Calculated properties

Ge4 Ni3 (No. 12) | r2SCAN (remark: metallic, and in good metals electrons carry most of the heat) | electronic thermal conductivity by Wiedemann Franz at 300 K: 32 W/(m K) | bulk over shear modulus: 2.56 | longitudinal sound speed: 5.19 km/s | transverse sound speed: 2.63 km/s | mean sound speed: 2.95 km/s | Debye temperature: 364 K | minimum lattice thermal conductivity: 1.0 W/(m K)
Al1 Sc6 Sn1 (No. 123) | r2SCAN (remark: metallic, and in good metals electrons carry most of the heat) | electronic thermal conductivity by Wiedemann Franz at 300 K: 7.4 W/(m K) | bulk over shear modulus: 1.66 | longitudinal sound speed: 5.64 km/s | transverse sound speed: 3.26 km/s | mean sound speed: 3.62 km/s | Debye temperature: 382 K | minimum lattice thermal conductivity: 0.85 W/(m K)
Ge1 Hf1 Se1 (No. 129) | r2SCAN (remark: metallic, and in good metals electrons carry most of the heat) | electronic thermal conductivity by Wiedemann Franz at 300 K: 36 W/(m K) | bulk over shear modulus: 1.48 | longitudinal sound speed: 4.80 km/s | transverse sound speed: 2.86 km/s | mean sound speed: 3.16 km/s | Debye temperature: 354 K | minimum lattice thermal conductivity: 0.83 W/(m K)
Ir2GaAl (P4/mmm) | r2SCAN (remark: metallic, and in good metals electrons carry most of the heat) | electronic thermal conductivity by Wiedemann Franz at 300 K (PBEsol + spin-orbit coupling): 67 W/(m K) | bulk over shear modulus: 2.80 | longitudinal sound speed: 5.02 km/s | transverse sound speed: 2.47 km/s | mean sound speed: 2.77 km/s | Debye temperature: 345 K | minimum lattice thermal conductivity: 0.97 W/(m K)